{"compound": "MgCd3Te4", "space_group": "I-42m", "method": "r²SCAN+rVV10", "me* in the ab plane [m_0]": 0.13, "effective electron mass in the c direction [m_0]": 0.14}
{"compound": "Zr2TiSnO8", "space_group": "P2", "method": "r²SCAN", "average Bader volume of Zr [Å^3]": 10.1, "average Bader volume of Ti [Å^3]": 7.1, "average Bader volume of Sn [Å^3]": 10.0, "average Bader volume of O [Å^3]": 13.0}
{"compound": "MnV3(PO4)6", "space_group": "P1", "method": "r²SCAN+U", "mean atomic volume [Å3/atom]": 12.3}
{"compound": "Th2B2C3", "space_group": "Pnnm, #58", "method": "r²SCAN", "n(Th 6d) per atom summed over filled states": 2.2, "centre of gravity of the occupied Th 6d states with respect to the Fermi energy [eV]": -3.65, "n(Th 5f) per atom summed over filled states": 0.6, "centre of gravity of the occupied Th 5f states with respect to the Fermi energy [eV]": -2.08, "n(B 2p) per atom summed over filled states": 2.2, "n(C 2p) per atom summed over filled states": 3.2}